Computed values

r2SCAN meta-GGA predicts that a neutral Ni vacancy (next to 4 Co and 8 Ni) in Co3Pd2Ni5 in Cm (30-atom cell) has a density of states within about 0.4 eV of the Fermi energy of 1.015 states/eV per atom, a spin polarization near the Fermi level of -72.33 %, a total magnetization of the cell of 29.68 μB and a maximum atom-resolved spin moment of 2.141 μB. DFT (PBEsol) predicts that the neutral point defect Pd_Pt (next to 5 Ge, 2 Pd, 2 Pt and 1 Si) in Pd3Pt5Si2Ge6 in Pm (simulation box of 32 atoms) has a density of states within about 0.4 eV of the Fermi energy of 0.279 states/eV per atom. HSE06 hybrid DFT predicts that Au in Im-3m has a density of states within about 0.4 eV of the Fermi energy of 0.236 states/eV per atom. mBEEF predicts that In2AlAsSb2 in F222 has a density of states within about 0.4 eV of the Fermi energy of 0.393 states/eV per atom. rMS-RPBEl gives La3Ru2Sn7 in P2/m a density of states within about 0.4 eV of the Fermi energy of 0.607 states/eV per atom. HSE06 hybrid DFT gives the neutral point defect Ar_i in SrPt3P in C2/m (simulation box of 30 atoms) a density of states within about 0.4 eV of the Fermi energy of 0.258 states/eV per atom. HSE06 hybrid DFT predicts that In4HgSe3 in Pmn2_1 has a density of states within about 0.4 eV of the Fermi energy of 0.043 states/eV per atom. r2SCAN meta-GGA gives HfTiCu2Si4 in P4mm a density of states within about 0.4 eV of the Fermi energy of 0.376 states/eV per atom. r2SCAN meta-GGA predicts that Zn3Al in I4/mmm has a density of states within about 0.4 eV of the Fermi energy of 0.305 states/eV per atom. BEEF-vdW gives Fe3Co5Ni2 in Cm a density of states within about 0.4 eV of the Fermi energy of 1.081 states/eV per atom, a spin polarization near the Fermi level of -52.01 % and a maximum atom-resolved spin moment of 2.461 μB. HSE06 hybrid DFT predicts that Sr substituting for Bi in La2BiO2 in I4/mmm (1 in 5) has a density of states within about 0.4 eV of the Fermi energy of 0.023 states/eV per atom. HSE06 hybrid DFT predicts that the neutral point defect Va_Sn in MgPt6Sn in P4/mmm (simulation box of 32 atoms) has a density of states within about 0.4 eV of the Fermi energy of 0.579 states/eV per atom. DFT (PBEsol) predicts that Mg4La2PtCu in Amm2 has a density of states within about 0.4 eV of the Fermi energy of 0.593 states/eV per atom. mBEEF predicts that the neutral point defect Bi_Cu in BaCuBi in P-6m2 (simulation box of 24 atoms) has a density of states within about 0.4 eV of the Fermi energy of 0.227 states/eV per atom. vdW-DF-cx gives Cu3Ru3NbIr in P3m1 a density of states within about 0.4 eV of the Fermi energy of 0.770 states/eV per atom. DFT (PBEsol) predicts that Pd3In7 in Im-3m has a density of states within about 0.4 eV of the Fermi energy of 0.227 states/eV per atom. r²SCAN+SOC predicts that the neutral point defect Va_Zr in ZrNb2C3 in Immm (simulation box of 30 atoms) has a density of states within about 0.4 eV of the Fermi energy of 0.266 states/eV per atom. HSE06 hybrid DFT predicts that BaAg2Bi2 in Cmme has a density of states within about 0.4 eV of the Fermi energy of 0.248 states/eV per atom. DFT (PBEsol) gives the point defect Hg_Al (8-fold site) in BaGa4Al3 in P4/mmm (1/12 substitution) a density of states within about 0.4 eV of the Fermi energy of 0.298 states/eV per atom. DFT (PBEsol) predicts that Cu2ZnAl2 in Pmmn has a density of states within about 0.4 eV of the Fermi energy of 0.262 states/eV per atom. r²SCAN+SOC gives the point defect Zr_Sc in Sc4Ru3In in P4/mmm (1/16 substitution) a density of states within about 0.4 eV of the Fermi energy of 0.494 states/eV per atom. vdW-DF2 gives Ta3AlC2 MAX phase a density of states within about 0.4 eV of the Fermi energy of 0.222 states/eV per atom. DFT (PBEsol) predicts that BaPtPd2Ga4 in R-3m has a density of states within about 0.4 eV of the Fermi energy of 0.394 states/eV per atom. r2SCAN meta-GGA predicts that a neutral W vacancy in W3Ag in Pm-3m (32-atom cell) has a density of states within about 0.4 eV of the Fermi energy of 0.590 states/eV per atom. DFT-LDA gives the point defect Au_Cu in Nb5Cu4Si4 in I4/m (25% Au substitution) a density of states within about 0.4 eV of the Fermi energy of 0.359 states/eV per atom. AM05 predicts that Mg6LaCu2 in P4/mmm (remark: doubtful: the k-mesh, or the interpolation on it, may be too coarse) has a density of states within about 0.4 eV of the Fermi energy of 0.563 states/eV per atom. MS0 gives the neutral point defect N_i in ordered Mg0.5Zn0.5Pd in I4/mmm (simulation box of 32 atoms) a density of states within about 0.4 eV of the Fermi energy of 0.233 states/eV per atom. r²SCAN+rVV10 predicts that TiAl2 in Cmmm has a density of states within about 0.4 eV of the Fermi energy of 0.447 states/eV per atom. DFT (PBEsol) predicts that CaCu2As2 in Cmme has a density of states within about 0.4 eV of the Fermi energy of 0.278 states/eV per atom. r2SCAN meta-GGA gives HfCoAl in P31m a density of states within about 0.4 eV of the Fermi energy of 0.662 states/eV per atom. HSE06 hybrid DFT predicts that the point defect Ir_Pt in L12 MnPt3 in Pm-3m (16.7% Ir substitution) has a density of states within about 0.4 eV of the Fermi energy of 0.510 states/eV per atom, a spin polarization near the Fermi level of 17.61 %, a total magnetization of the cell of 9.13 μB and a maximum atom-resolved spin moment of 4.264 μB. r²SCAN+rVV10 gives CoPt2Al4 in R-3m a density of states within about 0.4 eV of the Fermi energy of 0.205 states/eV per atom.